HSE06 ΔSCF on r2SCAN+rVV10 geometries predicts that an F atom (bonded to Si of the surface) of reacted PF5 (split into F4HOP (with OH from the slab, with no bond to the surface) and F (on Si)) on (101) face of alpha-cristobalite SiO2 carrying 4.9 hydroxyls per square nanometre as single silanols (at a coverage of 0.61/nm²) (remark: not checked against measurements; other products may be lower) has a ΔBE F 1s vs. gaseous PF5 reference averaged over 5 F atoms bonded to P of -2.41 eV.

r2SCAN on r2SCAN+rVV10 geometries predicts that the reaction B-O + CH3OH → B-OCH3 + H-O of one molecule with one B-O bond in amorphous Si28B6P4O75 (BPSG, 3 B : 2 P : 14 Si) (B–O scission at a site chosen as representative, 1.35 Å bond, target B bound to 3 O, leaving-group O shared by 1 B and 1 Si with a bridging angle of 149°) (remark: barely checked against measurements; the glass is a bond-switching model; probably about 0.2 eV too low, to judge by coupled cluster on molecules; the attacked bond doesn't fully break) has a reaction barrier measured from the molecule's most stable state beside the bond of 1.25 eV.

HSE06 (partly with r2SCAN force constants) + T-matrix and Boltzmann transport gives the point defect Nb_Zn in ZnInGaO4 [R3m] (orientationally averaged, ordered configuration, +3 charge state, without scattering by free carriers) (remark: the same calculation in r2SCAN missed its lab check on dopants that give free carriers; the defect's scattering is probably a little low; the real, disordered material conducts heat much less well) a defect density required to reduce the lattice thermal conductivity by 10% at room temperature of 1.8e+19 cm^-3 and a defect density required to reduce the lattice thermal conductivity by 50% at room temperature of 4.4e+20 cm^-3.

rev-vdW-DF2 gives AlH3I adsorbed on Al/Cu-terminated η2-CuAl(001) (axes b < c < a) (remark: this method missed its lab check) a formation energy with Al(s), HI(g) and H2(g) as reference states of -2.71 eV.

PBEsol on rescaled r2SCAN geometries predicts that the Mg_Ru + C_i defect complex in Ru [P6_3/mmc] (96-site supercell, pair separation 3.29 Å, 3 common host neighbors, C coordinated by 6 Ru) (remark: not checked against measurements; the interaction reaches far, so further shells and periodic images may matter) has an Eb (positive if bound) of 0.242 eV.

DFT-PBEsol gives Mg diffusion along the Cu(111)/β-Si3N4(0001) coincidence interface (domain-matched at 9:1 surface unit cells, 0° twist, Si3N4 carrying strains of -0.3% and -0.3%) (remark: the same calculation in r2SCAN missed its lab check; an idealized interface; may depend on the cell's width) a segregation energy from the energetically most favorable site in bulk copper (negative if exothermic) of -0.70 eV.

HSE06 on r2SCAN+rVV10 geometries gives anion-site Se-doped (2.08%) layered hexagonal Zn0.67Mg0.33O, constrained flat (relaxed lattice parameters and positions (zero stress), one Zn32Mg16O47Se SQS, no configurational averaging) (remark: not checked against measurements) a VBO vs. wurtzite phase, anion-site alignment of 0.12 eV and a conduction band edge position relative to the wurtzite conduction band edge, aligned at the anions of 0.10 eV.

PW6B95-D3(BJ)//ωB97X-D3(BJ) predicts that the reactant-side complex (gas-phase ligand exchange, ReF6 + AlI3 → ReF5I + AlFI2) (total electron spin 1/2) (remark: not checked against measurements; strong spin-orbit coupling is left out) has a 298 K enthalpy referenced to the isolated reactants of -45.4 kJ/mol.

LC-ωPBE-D3(BJ)/SMD//B3LYP-D4 gives Si-N bond breaking by HF(aq) in SiBN modeled as a SiF3-NHBH2 cluster (3 additional explicit water molecules, 1 M etchant, associative mechanism) (remark: this method missed its lab check; in ωB97M-V/SMD it lies below a neighboring minimum, so is no barrier from that side) a G_rel of the 3rd TS (Si-N bond-breaking step, T = 25 °C, zero at isolated reactants) of 25.9 kJ/mol.

r2SCAN+rVV10//rev-vdW-DF2 gives the reaction Rh(CH2CHCHCH2)(Cp)* → Rh(CH2CHCCH2)(Cp)* + H* on Rh(111) precovered with 5.7 NH per nm² (1.57 nm² of surface per periodic cell) (remark: the same calculation in rev-vdW-DF2 missed its lab check on clean surfaces' barriers; the slab's lower magnetic state isn't used) an apparent activation energy relative to the gas-phase reactant of -0.24 eV and a ΔEa,app (covered − clean), with gas-phase reference states of 2.44 eV.

r2SCAN ΔSCF on r2SCAN+rVV10 geometries gives a W atom (bonded to 5 Cl, and to O of the surface) of intact adsorbed WCl5 on (110) surface of molybdenum with a 2×1 superstructure of oxygen in threefold hollows at half-monolayer coverage (at a coverage of 0.89/nm²) (remark: not checked against measurements; partly dissociated, with a bond stretched by over 18%; at best metastable, as a reacted form is lower; about the mean of a spin-split line; may include a change of magnetic state; less sure for a transition metal in a compound) a XPS chemical shift of W 4f7/2 vs. W bonded to 6 F in WF6(g) (adsorbate-free surface work function added) of -8.41 eV and a final-state (FS) term of the W 4f7/2 CLS (ref. W bound to 6 F in WF6 gas, adsorbate-free surface WF added) of -4.48 eV.

PBEsol ΔSCF on r2SCAN geometries gives the Ba_Hf–Ba_Hf complex in baddeleyite-type HfO2 (charge 0, on the O site with 3 Hf at 2.04 to 2.14 Å, atom: Ba with 10 O at 2.34 to 3.25 Å, part of the defect) (remark: such values missed their lab check, which had only other elements) a Ba 3d XPS chemical shift vs. Ba on the Hf site (q = -2) of 1.94 eV.

optB86b-vdW on r2SCAN geometries gives Cr diffusing by the vacancy mechanism in TiSi2 [Cmcm] (replacing titanium, paired with a titanium vacancy, axes a < c < b, rich limits from the pure elements or spontaneous vacancy formation, competing compounds not considered) (remark: the same calculation in r2SCAN missed its lab check; an upper bound; diffusion in real samples may be far faster) an activation energy for diffusion including vacancy formation in the titanium-rich limit of 7.22 eV and an activation energy for diffusion including vacancy formation in the silicon-rich limit of 5.52 eV.

r2SCAN ΔSCF on r2SCAN+rVV10 geometries gives an Al atom (in AlCl2; bonded to 2 Cl, and to 4 W of the surface) of the adsorbed product of the step AlCl3 → AlCl2* + Cl* on clean W(110) surface (at a coverage of 0.88/nm²) (remark: its lab check passed, but had no case like this; its calibration, in a metal, may not carry over; the product may have lower forms) an EB(Al 2p3/2) (EF = 0, calibrated to one experimental line) of 72.98 eV.

r2SCAN+rVV10 predicts that a shorted capacitor of wurtzite Al0.86Sc0.14N (0001) between Mo-ended MoN(0001) electrodes (8 cation planes thick, ordered alloy with zigzag chains of the rarer cation, NiAs-type MoN strained to fit the film, abrupt single-domain model, planes counted from the interface that the polarization points away from) (remark: not checked against measurements) has a g(EF) for cation layer 1 of 0.019 per eV per cation, a g(EF) for cation layer 2 of 0.0015 per eV per cation, a g(EF) for cation layer 3 of 0.00018 per eV per cation, a g(EF) for cation layer 4 of 3.1e-05 per eV per cation, a g(EF) for cation layer 5 of 0.00015 per eV per cation and a g(EF) for cation layer 6 of 0.00088 per eV per cation.

DFT (r2SCAN) predicts that an O atom (neighbours Zn at 1.82 Å (which has 3 O), Zn at 1.93 Å (4 O), Zn at 1.95 Å (5 O); 3.61 Å from the defect) at an O vacancy (charge +2; the missing O was bonded to 2 Ga and 2 Zn; nearest metals Zn at 2.1 Å, Ga at 2.5 Å, Ga at 2.6 Å, Ga at 2.6 Å and Zn at 2.7 Å) in amorphous GaZnO_x (Ga/Zn = 1/2) (remark: not checked against measurements; a learned potential made the glass; without the cell's charged background, about 0.2 eV higher per unit of positive charge; with the core hole its sign may differ) has an O 1s XPS binding energy shift (initial-state approximation) referenced to the mean of all O sites in the defect-free film of -0.73 eV and an O 1s BE shift (initial state only, same atom, defective minus pristine) of -0.38 eV.

r2SCAN+rVV10 on rescaled r2SCAN geometries predicts that interstitial Br (Br_i) diffusion in Ti2N [P4_2/mnm] (remark: not checked against measurements; the small cell strains the saddle, raising its energy) has a migration barrier for 3D diffusion without ZPE correction of 2.44 eV and a 3D diffusion barrier with r2SCAN zero-point correction of 2.43 eV.

rev-vdW-DF2 gives CH3NC(CH2)NCH3 adsorbed on the Al/Cu-terminated (101) surface of θ-CuAl2 a minimum adsorbate–surface C–Al distance of 2.50 Å, a minimum adsorbate–surface N–Al distance of 1.96 Å, a minimum adsorbate–surface N–Cu distance of 2.09 Å, a C–C bond length in the adsorbate of 1.35 Å and a maximum C-N bond length within the adsorbate of 1.47 Å.

HSE06 on r2SCAN geometries predicts that AlP (space group F-43m) doped with Se to 1.5×10²¹ cm⁻³ (6.25% substitution of P) (without spin-orbit coupling, periodic arrangement of neutral dopant atoms, undoped bulk r2SCAN cell dimensions) (remark: not checked against measurements) has a free-electron-to-donor ratio n/ND of 1 and a calculated host bandgap before doping of 2.284 eV.

hybrid DFT (HSE06) gives the v_N–H_i complex in β-Si3N4 (at the N site with 3 Si neighbors (average distance 1.73 Å), spin moment 1 μB in the +1 charge state and 0 μB in the 0 charge state, with the 0 charge state in a metastable structure) (remark: one charge is never the lowest (negative U); such values missed their lab check) a relaxation energy in charge state +1, from the equilibrium geometry of charge state 0 of 1.35 eV, a HR factor, q = +1, starting at the q = 0 geometry of 34, an accepting-mode phonon energy ħΩ for charge state +1, along the +1/0 configuration coordinate of 35 meV, a relaxation energy in charge state 0, from the equilibrium geometry of charge state +1 of 1.53 eV, a HR factor, q = 0, starting at the q = +1 geometry of 30 and an accepting-mode phonon energy ħΩ for charge state 0, along the +1/0 configuration coordinate of 47 meV.

DFT (r2SCAN) predicts that a Ga atom (bonded to 4 O; to 5 O without the defect; 2.28 Å from the defect) at an O vacancy (charge +2; the missing O was bonded to 3 Ga; nearest metals Ga at 2.3 Å, Ga at 2.3 Å, Ga at 2.5 Å, Ga at 3.1 Å and Ga at 3.1 Å) in Ga2O3 (amorphous) (remark: not checked against measurements; a learned potential made the glass; without the cell's charged background, about 0.2 eV higher per unit of positive charge; with the core hole its sign may differ) has a Ga 1s XPS binding energy shift (initial-state approximation) referenced to the mean of all Ga sites in the defect-free film of 0.32 eV and a Ga 1s BE shift (initial state only, same atom, defective minus pristine) of 0.75 eV.

rev-vdW-DF2//r2SCAN+rVV10 predicts that the reaction CCl4(g) → CCl3* + Cl* (dissociative adsorption; CCl3 goes to the As atom and Cl to the Ga atom) at two top atoms that face each other across a trough (bare Ga and bare As) on clean GaAs(110) (1.35 nm² cell) (remark: r2SCAN+rVV10 missed its lab check on barriers; its electronic state is in doubt; the path was followed in a higher electronic state) has a transition-state energy relative to the adsorbed state of 0.41 eV, a ΔE‡ measured from the infinitely separated reactants of 0.03 eV, a barrier for the reverse reaction of 1.32 eV and an energetic span of the reaction path (largest rise from any state to a later one) of 0.41 eV.

hybrid DFT (HSE06) predicts that a Si atom (bonded to 3 Si at 2.31 Å; 0.0 Å from the defect's centre; 1.5 Å into the Si from the interface) at a Si dangling bond (backed by three Si, a centre of the Pb family) (charge +1; 1.5 Å into the Si from the interface) in a stack of Si(111)–SiO2 interface model 2 (remark: one small model of the interface) has an IAO partial charge on Si in the ground state of 0.27 e.

DFT-PBEsol predicts that a 6-atom Sb cluster on bare TaC(100) (unreacted with the surface) (remark: the same calculation in r2SCAN+rVV10 missed its lab check) has a ΔE(upright or heaped − flat-lying) of 0.87 eV.

HSE06 on r2SCAN geometries predicts that a Zn atom (bonded to 4 O at 1.93 to 2.08 Å) in amorphous InZnO_x (In/Zn = 1/1) (quenched, defect-free, sample ID 7) (remark: such values missed their lab check; a learned potential made the glass) has a zinc-67 quadrupolar coupling C_Q of 22.0 MHz.

DD-r2SCAN + one-dimensional multiphonon theory with HSE06 coupling predicts that the point defect Zn_In in bixbyite In2O3 [Ia-3] (In sublattice position coordinated by 6 O atoms, mean separation 2.19 Å, total spin magnetization 2 μB (charge state +1), 1 μB (charge state 0)) (remark: the same atoms are lower as another defect; the carrier moves to other atoms on the way, and a lower barrier may exist; the host also self-traps holes; such values missed their lab check badly, and real capture can be far faster) has a hole capture cross section by direct multiphonon emission at room temperature for the defect in charge state 0 of 1.6e-15 cm².

RPBE//r2SCAN+rVV10 gives the reaction Hf* + 4 F* + 4 SiH4(g) → Hf vacancy + HfH4(g) + 4 SiH3F(g) at a top Hf atom (originally bonded to 6 F; already out on the surface, 6.3 Å from its lattice site) on fluorinated monoclinic HfO2(-111), with 18.3 F per nm² (in a rebuilt form of the surface, 1.31 nm² cell) (remark: r2SCAN+rVV10 missed its lab check on which materials etch; the last uptake includes an O atom's return to its site; the surface has many rebuilt forms, and lower ones may exist; the surface is metastable, as it has a lower form) a ΔE_overall per atom removed of 5.95 eV.

DFT (r2SCAN) gives an O atom (bonded to 1 In and 2 Ga; 3.85 Å from the defect) at an O vacancy (charge +2; the missing O was bonded to 2 In and 1 Ga; nearest metals In at 2.1 Å, Ga at 2.2 Å, In at 2.5 Å, In at 2.9 Å and In at 3.1 Å) in amorphous In-Ga oxide (In:Ga = 1:2) (remark: such values missed their lab check; a learned potential made the glass; includes a lasting rearrangement of the glass) a C_Q(¹⁷O) of 4.06 MHz and an asymmetry parameter η of the electric field gradient tensor of 0.51.

HSE06-D3(BJ)//r2SCAN+rVV10 gives the reaction Zn* + NMe3(g) → Zn(NMe3)* at a top Zn atom (originally bonded to 5 F) on ZnF2(110) surface (simulation cell with a 1.65 nm² cross-section parallel to the surface) (remark: not checked against measurements) a ΔE_rxn for the ligand-uptake step of -1.53 eV.

PBEsol on HSE06 geometries gives the La_Zr–v_O complex in monoclinic ZrO2 [P2_1/c] (charge -2, spin 1/2, on the O site with 3 Zr at a mean 2.09 Å, about C1 symmetry, nucleus: Zr with 6 O at 2.16 to 2.46 Å, with the most spin) (remark: hardly checked against measurements for such a metal; much of the isotropic part may be the PAW potential's error; the isotropic part is numerically unsure by about 3 MHz; the orbital term is left out, and may be large; the isotropic part lacks core polarization) a ⁹¹Zr Fermi contact term A_iso of -34.2 MHz.

DFT (r2SCAN) gives MgZnO2 (Pmc2₁) with 6.25% W substitution for Zn (1.3×10²¹ cm⁻³) (ordered alloy, periodic array of neutral dopants, at the undoped r2SCAN lattice, site symmetry 1, no spin-orbit coupling) (remark: not checked against measurements; another form is close in energy, and other methods may prefer it) an energy shift of the top of the valence band on doping, with the cores of the host atoms lined up of -0.059 eV, a valence-band-edge spectral weight after doping of 83 %, a W-projected weight of the valence-band edge of 0.1 % and a minority-minus-majority spin splitting of the valence band maximum (VBM) of 0.004 eV.

r2SCAN+rVV10 predicts that antipolar Pbca-HfO2 with 3.12% O-site vacancies that are not charge-compensated (constrained to polar-phase (001) (ε_biaxial = -2%), own most stable orientation, Hf32O62 per cell) (remark: not checked against measurements) has a smallest pseudocubic lattice constant of 4.915 Å, an intermediate-length cell edge in the pseudocubic setting of 5.126 Å and a maximum pseudocubic lattice parameter of 5.220 Å.